Computed values

formula & case & method & remark & core-level Hf 4f7/2 binding energy (from the vacuum level of the adsorbate-free surface, calibrated to one measured line) [eV] \\
\hline
bare (-111) surface of monoclinic HfO2 & surface Hf atom (bonded to 5 O, and to F of the adsorbate; 1.2 Å below the adsorbate-free surface's top heavy atom) beside reacted ClF3 (split into ClF (on O) and 2 × F (on Hf)), areal coverage of 0.76 per square nanometer & PBEsol ΔSCF on r2SCAN+rVV10 geometries & its lab check passed, but had no case like this; its calibration, in a metal, may not carry over; other products may be lower; less sure for a transition metal in a compound & 21.59 \\